DFT results

Task: estimate the rev-vdW-DF2//r2SCAN+rVV10 result for the reaction O-H* + Ru(dmbd)(CO)3 → O-Ru(CO)3(dmbd·H)* (Ru(dmbd)(CO)3 = tricarbonyl(2,3-dimethylbutadiene)ruthenium) at a full inhibitor layer of (dimethylamino)trimethylsilane (bound by SiMe3(NMe2) + H* → SiC3H9* + C2H7N; 0.7 per nm²) on SiOCH model surface of methylated a-SiO₂ (2.8 Si-CH₃/nm², 1.4 OH/nm²) (1.45 nm² of surface per supercell) (remark: not checked against measurements; an unconfirmed saddle; one patch of a glass that a learned potential made; the slab may have a lower form).
Answer: transition-state energy (relative to the separated reactants) 1.32 eV, activation barrier (from the adsorbed state) 1.79 eV and shift of the transition-state energy by the inhibitor (inhibited less uninhibited surface, each at its best site) 0.72 eV

Task: estimate the scalar-relativistic LDA result for an isolated pair of neutral Sc and Pd atoms (lowest electronic state found, relative to the separate atoms) (remark: not checked against measurements).
Answer: interaction energy (2 Å apart) -4.210 eV

Q: What does ωB97M-V/SMD//B3LYP-D4 with no outer waters give for [Ru(C₇H₆N₂)(OH)(H₂O)₄]²⁺ in aqueous solution (octahedral, doublet, ligand bound by 1 ring N, protonated at ring N; ligand, in any protonation state: benzimidazole)?
A: The intrinsic atomic orbital charge on Ru is 1.31 e, the intrinsic atomic orbital charge on the benzimidazole ligand is 0.35 e, the intrinsic atomic orbital charge on the hydroxide ligand is -0.45 e, the mean intrinsic atomic orbital charge per water ligand is 0.20 e, the intrinsic atomic orbital charge on the most positive H is 0.445 e and the spin population on Ru is 0.84.

Task: estimate the r²SCAN result for C15b Laves phase MgCu₄Sn.
Answer: lattice constant a 6.988 Å
In experiments on it, a = 7.044 Å (cubic, ordered Cu2Mg (C15) type, X-ray diffraction).

Q: What does RPA@PBEsol//r2SCAN+rVV10 give for hydroxylated bixbyite Y₂O₃(111) (3.1 bridging OH per nm²) with adsorbed HF (molecular adsorption, coverage 0.52 nm⁻²) (remark: not checked against measurements; at best metastable, as a reacted form is lower in r2SCAN+rVV10; a bond of the surface opens)?
A: The adsorption energy (negative if bound) is -0.37 eV.

Task: estimate the r²SCAN result for GaN (wurtzite), Li content 2.08% and Ti content 4.17% of cation sites (0 GPa, Ga₄₅Ti₂LiN₄₈ quasirandom supercell, single configuration) (remark: not checked against measurements).
Answer: static permittivity perpendicular to c (at fixed strain) 10.03 and static permittivity along c (at fixed strain) 11.27

Task: estimate the harmonic transition-state theory on optB88-vdW//rev-vdW-DF2 result for cyclo[CH(CH₂CH₃)CH₂CH₂CH₂CH₂]* + * → cyclo[C(CH₂CH₃)CH₂CH₂CH₂CH₂]* + H* over Rh(211) (remark: the same calculation in rev-vdW-DF2 missed its lab check on barriers).
Answer: log10 of the forward rate constant in s⁻¹ (200 °C) 6.5, log10 of the forward rate constant in s⁻¹ (300 °C) 7.5, log10 of the forward rate constant in s⁻¹ (400 °C) 8.2, log10 of the backward rate constant in s⁻¹ (300 °C, per site at unit coverages) 5.9 and log10 of the reaction probability per collision from the gas (300 °C) -0.1

Task: estimate the r²SCAN result for a Ga atom (bonded to 5 O; 2.91 Å from the defect) at interstitial H (charge +1; as a hydroxyl; nearest metals In at 2.6 Å, In at 2.7 Å, In at 2.8 Å, Ga at 2.9 Å and In at 3.5 Å) in non-crystalline In-Ga oxide of metal composition In:Ga = 3:1 (remark: not checked against measurements; a learned potential made the glass; without the cell's charged background, about 0.2 eV higher per unit of positive charge; with the core hole its sign may differ).
Answer: initial-state Ga 1s binding-energy shift (relative to its element's mean in the defect-free film) 0.10 eV and initial-state Ga 1s binding-energy shift (relative to the same atom without the defect) 0.07 eV